Ag1 Ga1 Te2 in R3m, cell parameters taken from AgInTe$_{2}$; HSE03; density of states within about 0.2 eV of the Fermi level 0.165 states/eV per atom; mean Fermi velocity 3.125 10⁵ m/s
Ca1 P2 Ru2 in I4/mmm; BEEF-vdW; density of states within about 0.2 eV of the Fermi level 0.282 states/eV per atom
LaTi2Si2N in I4/mmm; HISS; density of states within about 0.2 eV of the Fermi level 0.523 states/eV per atom
Pd4Au in Immm, +1.5% biaxial strain in the (010) plane; vdW-DF3-opt1; density of states within about 0.2 eV of the Fermi level 1.809 states/eV per atom
Sr2TiRuO6 in I4/m, at 20 GPa; TM; density of states within about 0.2 eV of the Fermi level 0.210 states/eV per atom; spin polarisation near the Fermi level -89.03 %; largest spin moment on one atom 1.354 μB
Nb2 S2 Se4 Ta1 in P3m1; rVV10; density of states within about 0.2 eV of the Fermi level 0.649 states/eV per atom; shear modulus (Hill average) 27.60 GPa; Young's modulus (Hill average) 68.50 GPa; elastic constant C11 131.8 GPa; elastic constant C12 27.73 GPa; elastic constant C13 16.78 GPa
Ag1 Nb5 in Cmmm, ε_[100] = +3%, uniaxial; vdW-DF; density of states within about 0.2 eV of the Fermi level 1.014 states/eV per atom; energy relative to the unstrained cell 6.265 meV/atom; uniaxial stress, positive in tension 3.314 GPa
2H-TaS2 in P63/mmc, +3% uniaxial strain along [11-20], other dimensions held; r²SCAN+D3(BJ)-ATM; density of states within about 0.2 eV of the Fermi level 0.796 states/eV per atom; energy relative to the unstrained cell 10.87 meV/atom; uniaxial stress, positive in tension 5.764 GPa